Relaxed structures from a DFT study of the reaction InCl3(g) → InCl2* + Cl* (dissociative adsorption; the two halves go to neighbouring atoms of two dimers in one row) at whichever two nearby dimer atoms give the lowest path (bare Si and bare Si) on clean Si(001)-2×1

They can include metastable forms and reference structures, such as a clean host or a free molecule. Learned potentials proposed many of the starting structures, and made any amorphous part.

A slab (Cl3H32InSi112), relaxed in r2SCAN+rVV10 with the first 64 atoms held:
148
Lattice="15.3748 0 0 0 15.3748 0 0 0 27.5" pbc="T T F"
H 1.922 0.789 6
H 5.766 0.789 6
H 9.609 0.789 6
H 13.453 0.789 6
H 1.922 3.055 6
H 5.766 3.055 6
H 9.609 3.055 6
H 13.453 3.055 6
H 1.922 4.633 6
H 5.766 4.633 6
H 9.609 4.633 6
H 13.453 4.633 6
H 1.922 6.899 6
H 5.766 6.899 6
H 9.609 6.899 6
H 13.453 6.899 6
H 1.922 8.476 6
H 5.766 8.476 6
H 9.609 8.476 6
H 13.453 8.476 6
H 1.922 10.742 6
H 5.766 10.742 6
H 9.609 10.742 6
H 13.453 10.742 6
H 1.922 12.32 6
H 5.766 12.32 6
H 9.609 12.32 6
H 13.453 12.32 6
H 1.922 14.586 6
H 5.766 14.586 6
H 9.609 14.586 6
H 13.453 14.586 6
Si 1.922 1.922 6.968
Si 5.766 1.922 6.968
Si 9.609 1.922 6.968
Si 13.453 1.922 6.968
Si 1.922 5.766 6.968
Si 5.766 5.766 6.968
Si 9.609 5.766 6.968
Si 13.453 5.766 6.968
Si 1.922 9.609 6.968
Si 5.766 9.609 6.968
Si 9.609 9.609 6.968
Si 13.453 9.609 6.968
Si 1.922 13.453 6.968
Si 5.766 13.453 6.968
Si 9.609 13.453 6.968
Si 13.453 13.453 6.968
Si 0 1.922 8.327
Si 3.844 1.922 8.327
Si 7.687 1.922 8.327
Si 11.531 1.922 8.327
Si 0 5.766 8.327
Si 3.844 5.766 8.327
Si 7.687 5.766 8.327
Si 11.531 5.766 8.327
Si 0 9.609 8.327
Si 3.844 9.609 8.327
Si 7.687 9.609 8.327
Si 11.531 9.609 8.327
Si 0 13.453 8.327
Si 3.844 13.453 8.327
Si 7.687 13.453 8.327
Si 11.531 13.453 8.327
Si 3.859 -0.001 9.685
Si 7.624 -0.001 9.687
Si 11.541 -0.001 9.696
Si 15.309 0 9.683
Si 3.886 3.841 9.678
Si 7.664 3.846 9.685
Si 11.594 3.848 9.694
Si 15.358 3.844 9.689
Si 3.848 7.685 9.675
Si 7.631 7.688 9.676
Si 11.576 7.683 9.676
Si 15.318 7.687 9.682
Si 3.889 11.536 9.672
Si 7.677 11.529 9.689
Si 11.608 11.531 9.685
Si 15.359 11.533 9.685
Si 1.89 0.002 10.939
Si 1.891 7.689 10.948
Si 9.608 7.687 10.91
Si 1.943 11.533 10.948
Si 9.659 11.544 10.948
Si 9.63 3.84 10.953
Si 1.942 3.857 10.959
Si 9.57 15.359 10.962
Si 5.776 3.821 11.119
Si 5.732 7.681 11.111
Si 5.776 11.557 11.108
Si 5.736 15.366 11.144
Si 13.423 15.371 11.15
Si 13.486 3.85 11.157
Si 13.44 7.692 11.153
Si 13.492 11.53 11.154
Si 9.66 9.587 12.234
Si 1.916 1.921 12.265
Si 9.6 1.921 12.285
Si 1.923 5.777 12.286
Si 9.613 5.79 12.26
Si 1.924 9.613 12.264
Si 9.584 13.442 12.308
Si 1.914 13.46 12.268
Si 5.747 1.913 12.55
Si 5.698 5.746 12.497
Si 5.705 9.626 12.469
Si 13.464 1.921 12.56
Si 13.499 5.779 12.572
Si 13.503 9.607 12.572
Si 5.758 13.449 12.559
Si 13.452 13.45 12.566
Si 7.771 9.628 13.589
Si 7.722 5.747 13.714
Si 0.118 1.822 13.813
Si 7.767 1.767 13.817
Si 3.725 2.033 13.805
Si 11.426 2.008 13.804
Si 3.714 5.697 13.792
Si 11.439 5.668 13.792
Si 0.155 9.476 13.846
Si 3.717 9.705 13.756
Si 11.465 9.757 13.825
Si 3.729 13.347 13.8
Si 11.417 13.338 13.821
Si 7.784 13.486 13.823
Si 0.112 13.558 13.814
Si 0.146 5.915 13.862
Si 2.847 0 14.541
Si 8.68 3.777 14.543
Si 1.006 3.862 14.533
Si 1.014 11.525 14.528
Si 10.523 15.356 14.542
Si 10.715 7.721 14.609
Si 8.327 7.717 14.827
Si 3.141 7.716 14.857
Si 8.458 11.469 14.868
Si 10.901 3.844 15.234
Si 3.228 3.862 15.24
Si 3.237 11.519 15.233
Si 0.627 0.002 15.27
Si 10.856 11.534 15.283
Si 8.303 15.328 15.254
Si 0.727 7.703 15.37
Cl 4.36 7.82 16.733
Cl 7.385 11.087 16.753
In 7.035 8.349 16.966
Cl 6.835 8.381 19.274

A slab (Cl3H32InSi112), relaxed in r2SCAN+rVV10 with the first 64 atoms held:
148
Lattice="15.3748 0 0 0 15.3748 0 0 0 27.5" pbc="T T F"
H 1.922 0.789 6
H 5.766 0.789 6
H 9.609 0.789 6
H 13.453 0.789 6
H 1.922 3.055 6
H 5.766 3.055 6
H 9.609 3.055 6
H 13.453 3.055 6
H 1.922 4.633 6
H 5.766 4.633 6
H 9.609 4.633 6
H 13.453 4.633 6
H 1.922 6.899 6
H 5.766 6.899 6
H 9.609 6.899 6
H 13.453 6.899 6
H 1.922 8.476 6
H 5.766 8.476 6
H 9.609 8.476 6
H 13.453 8.476 6
H 1.922 10.742 6
H 5.766 10.742 6
H 9.609 10.742 6
H 13.453 10.742 6
H 1.922 12.32 6
H 5.766 12.32 6
H 9.609 12.32 6
H 13.453 12.32 6
H 1.922 14.586 6
H 5.766 14.586 6
H 9.609 14.586 6
H 13.453 14.586 6
Si 1.922 1.922 6.968
Si 5.766 1.922 6.968
Si 9.609 1.922 6.968
Si 13.453 1.922 6.968
Si 1.922 5.766 6.968
Si 5.766 5.766 6.968
Si 9.609 5.766 6.968
Si 13.453 5.766 6.968
Si 1.922 9.609 6.968
Si 5.766 9.609 6.968
Si 9.609 9.609 6.968
Si 13.453 9.609 6.968
Si 1.922 13.453 6.968
Si 5.766 13.453 6.968
Si 9.609 13.453 6.968
Si 13.453 13.453 6.968
Si 0 1.922 8.327
Si 3.844 1.922 8.327
Si 7.687 1.922 8.327
Si 11.531 1.922 8.327
Si 0 5.766 8.327
Si 3.844 5.766 8.327
Si 7.687 5.766 8.327
Si 11.531 5.766 8.327
Si 0 9.609 8.327
Si 3.844 9.609 8.327
Si 7.687 9.609 8.327
Si 11.531 9.609 8.327
Si 0 13.453 8.327
Si 3.844 13.453 8.327
Si 7.687 13.453 8.327
Si 11.531 13.453 8.327
Si 3.878 -0.001 9.678
Si 7.645 0 9.678
Si 11.571 0 9.703
Si 15.34 -0.001 9.698
Si 3.87 3.841 9.683
Si 7.648 3.848 9.696
Si 11.568 3.848 9.686
Si 15.333 3.842 9.671
Si 3.872 7.686 9.668
Si 7.649 7.687 9.67
Si 11.59 7.686 9.688
Si 15.342 7.687 9.691
Si 3.863 11.535 9.682
Si 7.653 11.528 9.697
Si 11.585 11.53 9.678
Si 15.335 11.533 9.673
Si 1.905 3.838 10.939
Si 1.93 7.695 10.95
Si 9.613 7.696 10.92
Si 1.9 11.534 10.947
Si 9.639 11.545 10.948
Si 9.616 3.855 10.967
Si 1.932 15.362 10.957
Si 9.593 15.373 10.952
Si 5.752 3.828 11.139
Si 13.457 3.833 11.126
Si 5.759 7.682 11.098
Si 5.747 11.55 11.127
Si 13.465 11.539 11.132
Si 5.762 15.373 11.12
Si 13.467 7.699 11.168
Si 13.458 15.358 11.173
Si 1.919 1.921 12.267
Si 9.6 1.925 12.286
Si 1.916 5.761 12.257
Si 9.607 5.81 12.286
Si 1.923 9.613 12.27
Si 9.643 9.595 12.253
Si 1.924 13.446 12.285
Si 9.6 13.457 12.289
Si 5.748 1.905 12.545
Si 13.49 5.747 12.54
Si 5.71 5.766 12.509
Si 5.701 9.604 12.481
Si 5.744 13.469 12.542
Si 13.467 1.926 12.557
Si 13.503 9.64 12.563
Si 13.472 13.426 12.585
Si 7.754 9.636 13.631
Si 3.731 1.797 13.806
Si 7.766 1.783 13.813
Si 0.119 2.02 13.812
Si 11.429 2.002 13.8
Si 11.464 5.644 13.791
Si 0.128 5.655 13.812
Si 7.721 5.785 13.762
Si 3.717 5.874 13.798
Si 3.713 9.531 13.767
Si 0.148 9.758 13.846
Si 11.466 9.764 13.809
Si 11.417 13.315 13.824
Si 3.721 13.52 13.783
Si 7.78 13.533 13.765
Si 0.135 13.299 13.85
Si 2.862 3.832 14.537
Si 8.672 3.797 14.542
Si 1.004 7.704 14.522
Si 0.997 15.349 14.529
Si 10.536 15.343 14.534
Si 10.753 7.708 14.556
Si 8.445 11.534 14.828
Si 8.385 7.75 14.861
Si 3.124 11.521 14.869
Si 10.894 3.833 15.23
Si 3.228 7.706 15.228
Si 3.218 15.346 15.235
Si 8.307 15.334 15.235
Si 0.643 3.837 15.266
Si 10.857 11.524 15.323
Si 0.715 11.526 15.367
Cl 4.282 11.46 16.759
Cl 7.755 8.013 16.859
In 7.022 11.159 16.955
Cl 6.76 10.901 19.245

A slab (Cl3H32InSi112), relaxed in r2SCAN+rVV10 with the first 64 atoms held:
148
Lattice="15.3748 0 0 0 15.3748 0 0 0 27.5" pbc="T T F"
H 1.922 0.789 6
H 5.766 0.789 6
H 9.609 0.789 6
H 13.453 0.789 6
H 1.922 3.055 6
H 5.766 3.055 6
H 9.609 3.055 6
H 13.453 3.055 6
H 1.922 4.633 6
H 5.766 4.633 6
H 9.609 4.633 6
H 13.453 4.633 6
H 1.922 6.899 6
H 5.766 6.899 6
H 9.609 6.899 6
H 13.453 6.899 6
H 1.922 8.476 6
H 5.766 8.476 6
H 9.609 8.476 6
H 13.453 8.476 6
H 1.922 10.742 6
H 5.766 10.742 6
H 9.609 10.742 6
H 13.453 10.742 6
H 1.922 12.32 6
H 5.766 12.32 6
H 9.609 12.32 6
H 13.453 12.32 6
H 1.922 14.586 6
H 5.766 14.586 6
H 9.609 14.586 6
H 13.453 14.586 6
Si 1.922 1.922 6.968
Si 5.766 1.922 6.968
Si 9.609 1.922 6.968
Si 13.453 1.922 6.968
Si 1.922 5.766 6.968
Si 5.766 5.766 6.968
Si 9.609 5.766 6.968
Si 13.453 5.766 6.968
Si 1.922 9.609 6.968
Si 5.766 9.609 6.968
Si 9.609 9.609 6.968
Si 13.453 9.609 6.968
Si 1.922 13.453 6.968
Si 5.766 13.453 6.968
Si 9.609 13.453 6.968
Si 13.453 13.453 6.968
Si 0 1.922 8.327
Si 3.844 1.922 8.327
Si 7.687 1.922 8.327
Si 11.531 1.922 8.327
Si 0 5.766 8.327
Si 3.844 5.766 8.327
Si 7.687 5.766 8.327
Si 11.531 5.766 8.327
Si 0 9.609 8.327
Si 3.844 9.609 8.327
Si 7.687 9.609 8.327
Si 11.531 9.609 8.327
Si 0 13.453 8.327
Si 3.844 13.453 8.327
Si 7.687 13.453 8.327
Si 11.531 13.453 8.327
Si 3.882 0 9.695
Si 7.662 0.002 9.704
Si 11.568 0.002 9.684
Si 15.324 0.002 9.682
Si 3.888 3.842 9.672
Si 7.641 3.84 9.671
Si 11.566 3.84 9.69
Si 15.348 3.839 9.687
Si 3.877 7.689 9.69
Si 7.634 7.692 9.683
Si 11.562 7.688 9.672
Si 15.331 7.689 9.669
Si 3.895 11.531 9.675
Si 7.655 11.527 9.684
Si 11.568 11.529 9.694
Si 15.348 11.534 9.689
Si 1.903 0.002 10.94
Si 1.943 3.842 10.942
Si 9.591 3.819 10.935
Si 1.903 7.686 10.937
Si 9.602 7.683 10.925
Si 1.946 11.534 10.942
Si 9.631 0.013 10.975
Si 9.607 11.52 10.966
Si 13.442 0.012 11.141
Si 5.762 3.841 11.122
Si 13.464 3.822 11.137
Si 13.447 7.687 11.109
Si 5.772 11.534 11.131
Si 13.461 11.549 11.145
Si 5.769 0.005 11.161
Si 5.756 7.689 11.156
Si 9.546 5.755 12.211
Si 1.922 1.921 12.272
Si 9.621 1.932 12.318
Si 1.919 5.767 12.267
Si 1.927 9.608 12.262
Si 9.58 9.581 12.28
Si 9.612 13.449 12.287
Si 1.924 13.456 12.269
Si 5.761 5.75 12.538
Si 13.481 5.762 12.499
Si 13.493 9.607 12.518
Si 5.775 1.939 12.555
Si 13.433 1.919 12.581
Si 5.765 9.625 12.554
Si 5.77 13.444 12.554
Si 13.451 13.473 12.559
Si 11.406 5.719 13.629
Si 0.103 1.81 13.803
Si 3.742 2.039 13.803
Si 7.787 2.077 13.831
Si 7.791 5.636 13.768
Si 3.737 5.655 13.799
Si 0.103 5.871 13.797
Si 0.12 9.499 13.8
Si 11.467 9.626 13.755
Si 3.736 9.72 13.805
Si 7.792 9.699 13.817
Si 3.74 13.347 13.803
Si 7.797 13.369 13.813
Si 0.108 13.572 13.805
Si 11.43 13.603 13.83
Si 11.405 1.89 13.859
Si 2.866 0.007 14.538
Si 8.659 0.043 14.546
Si 0.983 3.84 14.534
Si 2.857 7.685 14.538
Si 0.985 11.538 14.533
Si 10.507 11.6 14.562
Si 10.75 7.645 14.772
Si 8.36 7.651 14.845
Si 10.637 3.886 14.892
Si 0.642 0.004 15.266
Si 10.877 0.038 15.262
Si 3.205 3.848 15.261
Si 8.258 3.882 15.316
Si 0.623 7.683 15.264
Si 3.205 11.534 15.259
Si 8.296 11.535 15.254
Cl 11.532 4.29 16.88
Cl 8.021 7.533 16.966
In 10.945 6.944 17.229
Cl 11.11 6.907 19.532

A slab (Cl3H36InSi112), relaxed in r2SCAN+rVV10 with the first 64 atoms held:
152
Lattice="15.3748 0 0 0 15.3748 0 0 0 27.5" pbc="T T F"
H 1.922 0.789 6
H 5.766 0.789 6
H 9.609 0.789 6
H 13.453 0.789 6
H 1.922 3.055 6
H 5.766 3.055 6
H 9.609 3.055 6
H 13.453 3.055 6
H 1.922 4.633 6
H 5.766 4.633 6
H 9.609 4.633 6
H 13.453 4.633 6
H 1.922 6.899 6
H 5.766 6.899 6
H 9.609 6.899 6
H 13.453 6.899 6
H 1.922 8.476 6
H 5.766 8.476 6
H 9.609 8.476 6
H 13.453 8.476 6
H 1.922 10.742 6
H 5.766 10.742 6
H 9.609 10.742 6
H 13.453 10.742 6
H 1.922 12.32 6
H 5.766 12.32 6
H 9.609 12.32 6
H 13.453 12.32 6
H 1.922 14.586 6
H 5.766 14.586 6
H 9.609 14.586 6
H 13.453 14.586 6
Si 1.922 1.922 6.968
Si 5.766 1.922 6.968
Si 9.609 1.922 6.968
Si 13.453 1.922 6.968
Si 1.922 5.766 6.968
Si 5.766 5.766 6.968
Si 9.609 5.766 6.968
Si 13.453 5.766 6.968
Si 1.922 9.609 6.968
Si 5.766 9.609 6.968
Si 9.609 9.609 6.968
Si 13.453 9.609 6.968
Si 1.922 13.453 6.968
Si 5.766 13.453 6.968
Si 9.609 13.453 6.968
Si 13.453 13.453 6.968
Si 0 1.922 8.327
Si 3.844 1.922 8.327
Si 7.687 1.922 8.327
Si 11.531 1.922 8.327
Si 0 5.766 8.327
Si 3.844 5.766 8.327
Si 7.687 5.766 8.327
Si 11.531 5.766 8.327
Si 0 9.609 8.327
Si 3.844 9.609 8.327
Si 7.687 9.609 8.327
Si 11.531 9.609 8.327
Si 0 13.453 8.327
Si 3.844 13.453 8.327
Si 7.687 13.453 8.327
Si 11.531 13.453 8.327
Si 3.868 0.003 9.694
Si 7.651 0.002 9.702
Si 11.549 0.005 9.7
Si 15.316 0.001 9.681
Si 3.883 3.84 9.675
Si 7.655 3.842 9.67
Si 11.584 3.832 9.678
Si 15.348 3.839 9.689
Si 3.878 7.691 9.674
Si 7.648 7.691 9.684
Si 11.571 7.697 9.672
Si 15.333 7.689 9.669
Si 3.886 11.528 9.685
Si 7.654 11.528 9.68
Si 11.565 11.527 9.696
Si 15.343 11.533 9.693
Si 1.893 0 10.945
Si 9.618 3.824 10.917
Si 1.911 7.688 10.923
Si 9.618 7.713 10.932
Si 9.598 0.009 11
Si 1.936 3.845 10.953
Si 1.934 11.527 10.958
Si 9.599 11.511 10.962
Si 13.439 0.004 11.147
Si 5.771 3.836 11.11
Si 13.466 3.827 11.144
Si 5.755 7.698 11.128
Si 13.455 7.69 11.117
Si 5.777 11.526 11.131
Si 5.758 0.007 11.152
Si 13.458 11.54 11.15
Si 9.681 5.764 12.171
Si 1.914 1.919 12.279
Si 9.607 1.955 12.32
Si 1.96 5.779 12.252
Si 1.948 9.592 12.262
Si 9.591 9.596 12.307
Si 9.633 13.43 12.284
Si 1.919 13.456 12.28
Si 5.76 5.756 12.491
Si 13.468 5.768 12.515
Si 13.444 9.6 12.534
Si 5.749 13.447 12.538
Si 5.757 1.939 12.557
Si 13.441 1.917 12.578
Si 5.759 9.613 12.552
Si 13.447 13.463 12.567
Si 7.856 5.766 13.578
Si 11.433 5.764 13.73
Si 0.105 1.803 13.827
Si 11.397 1.893 13.832
Si 3.734 2.032 13.808
Si 3.748 5.694 13.767
Si 0.123 5.803 13.759
Si 0.108 9.562 13.768
Si 7.774 9.582 13.831
Si 11.415 9.601 13.786
Si 3.729 9.677 13.785
Si 3.737 13.346 13.812
Si 7.782 13.41 13.77
Si 11.412 13.497 13.817
Si 0.105 13.571 13.819
Si 7.762 2.019 13.859
Si 1.045 3.811 14.547
Si 1.035 11.561 14.538
Si 2.861 0.002 14.552
Si 8.72 0.016 14.576
Si 3.226 7.678 14.928
Si 10.825 3.876 14.986
Si 8.409 3.988 15.025
Si 8.377 7.587 14.982
Si 0.812 7.68 15.011
Si 10.794 7.656 14.97
Si 8.442 11.514 15.011
Si 10.85 11.536 15.004
Si 10.928 0.001 15.189
Si 3.262 3.872 15.238
Si 3.245 11.508 15.24
Si 0.639 15.372 15.282
H 11.375 3.941 16.373
H 11.339 7.625 16.359
H 0.28 7.673 16.402
H 11.347 11.514 16.411
In 7.665 5.819 16.846
Cl 4.068 7.634 16.833
Cl 7.682 11.547 16.941
Cl 6.675 5.748 18.965

A slab (Cl3H32InSi112), relaxed in r2SCAN+rVV10 with the first 64 atoms held:
148
Lattice="15.3748 0 0 0 15.3748 0 0 0 27.5" pbc="T T F"
H 1.922 0.789 6
H 5.766 0.789 6
H 9.609 0.789 6
H 13.453 0.789 6
H 1.922 3.055 6
H 5.766 3.055 6
H 9.609 3.055 6
H 13.453 3.055 6
H 1.922 4.633 6
H 5.766 4.633 6
H 9.609 4.633 6
H 13.453 4.633 6
H 1.922 6.899 6
H 5.766 6.899 6
H 9.609 6.899 6
H 13.453 6.899 6
H 1.922 8.476 6
H 5.766 8.476 6
H 9.609 8.476 6
H 13.453 8.476 6
H 1.922 10.742 6
H 5.766 10.742 6
H 9.609 10.742 6
H 13.453 10.742 6
H 1.922 12.32 6
H 5.766 12.32 6
H 9.609 12.32 6
H 13.453 12.32 6
H 1.922 14.586 6
H 5.766 14.586 6
H 9.609 14.586 6
H 13.453 14.586 6
Si 1.922 1.922 6.968
Si 5.766 1.922 6.968
Si 9.609 1.922 6.968
Si 13.453 1.922 6.968
Si 1.922 5.766 6.968
Si 5.766 5.766 6.968
Si 9.609 5.766 6.968
Si 13.453 5.766 6.968
Si 1.922 9.609 6.968
Si 5.766 9.609 6.968
Si 9.609 9.609 6.968
Si 13.453 9.609 6.968
Si 1.922 13.453 6.968
Si 5.766 13.453 6.968
Si 9.609 13.453 6.968
Si 13.453 13.453 6.968
Si 0 1.922 8.327
Si 3.844 1.922 8.327
Si 7.687 1.922 8.327
Si 11.531 1.922 8.327
Si 0 5.766 8.327
Si 3.844 5.766 8.327
Si 7.687 5.766 8.327
Si 11.531 5.766 8.327
Si 0 9.609 8.327
Si 3.844 9.609 8.327
Si 7.687 9.609 8.327
Si 11.531 9.609 8.327
Si 0 13.453 8.327
Si 3.844 13.453 8.327
Si 7.687 13.453 8.327
Si 11.531 13.453 8.327
Si 3.868 0.003 9.691
Si 7.651 0.002 9.7
Si 11.546 0.005 9.701
Si 15.316 0.002 9.68
Si 3.884 3.84 9.674
Si 7.656 3.841 9.669
Si 11.582 3.832 9.678
Si 15.349 3.839 9.688
Si 3.874 7.692 9.677
Si 7.648 7.692 9.685
Si 11.567 7.698 9.673
Si 15.333 7.689 9.67
Si 3.889 11.527 9.684
Si 7.66 11.528 9.683
Si 11.564 11.527 9.697
Si 15.346 11.532 9.693
Si 1.894 -0.001 10.942
Si 9.618 3.822 10.919
Si 1.908 7.688 10.932
Si 9.617 7.718 10.938
Si 9.595 0.011 11.002
Si 1.938 3.844 10.951
Si 1.937 11.526 10.957
Si 9.603 11.504 10.973
Si 5.757 0.007 11.147
Si 13.439 0.004 11.144
Si 5.772 3.833 11.106
Si 13.466 3.825 11.141
Si 5.752 7.699 11.126
Si 13.454 7.691 11.114
Si 5.781 11.526 11.13
Si 13.459 11.541 11.149
Si 9.675 5.764 12.165
Si 1.918 1.918 12.274
Si 9.605 1.958 12.329
Si 1.963 5.778 12.26
Si 1.953 9.593 12.271
Si 9.59 9.593 12.333
Si 9.631 13.428 12.285
Si 1.922 13.456 12.277
Si 5.759 5.754 12.482
Si 13.467 5.768 12.507
Si 13.45 9.601 12.529
Si 5.75 13.45 12.534
Si 5.759 1.936 12.552
Si 13.446 1.917 12.575
Si 5.762 9.615 12.551
Si 13.453 13.465 12.562
Si 7.849 5.768 13.573
Si 11.44 5.763 13.719
Si 0.109 1.803 13.821
Si 11.41 1.886 13.834
Si 3.737 2.031 13.804
Si 3.757 5.689 13.766
Si 0.111 5.8 13.763
Si 0.101 9.567 13.774
Si 7.766 9.581 13.843
Si 11.441 9.602 13.804
Si 3.738 9.683 13.788
Si 3.74 13.347 13.808
Si 7.779 13.409 13.77
Si 11.421 13.505 13.808
Si 0.108 13.573 13.815
Si 7.758 2.017 13.86
Si 2.865 0.002 14.549
Si 1.047 3.81 14.539
Si 1.035 11.563 14.537
Si 8.719 0.014 14.566
Si 10.798 3.873 14.926
Si 3.248 7.678 14.921
Si 10.776 7.651 14.92
Si 10.834 11.544 14.948
Si 8.402 3.989 15.021
Si 8.376 7.585 14.98
Si 0.838 7.681 14.958
Si 8.441 11.516 15.007
Si 10.927 -0.001 15.184
Si 3.266 3.868 15.235
Si 3.248 11.514 15.24
Si 0.641 15.373 15.278
Cl 4.097 7.63 16.823
In 7.693 5.818 16.857
Cl 7.684 11.556 16.938
Cl 6.719 5.744 18.984
